Computed values

A tantalum-on-silicon substitution (TaSi) in 3C-silicon carbide (F-43m, No. 216) (defects of charge +1 at 1×10²⁰ cm⁻³, 300 K, single-mode relaxation time approximation, no scattering by free electrons or holes) was studied in PBEsol (partly with r2SCAN force constants) + T-matrix and Boltzmann transport (remark: the same calculation in r2SCAN missed its lab check on dopants that give free carriers; the defect's scattering is probably a little low; from a small supercell, whose images affect the defect strongly), where its phonon frequency (below which 50% of the heat is carried) equals 6.1 THz and its phonon mean free path (below which 50% of the heat is carried) equals 83 nm.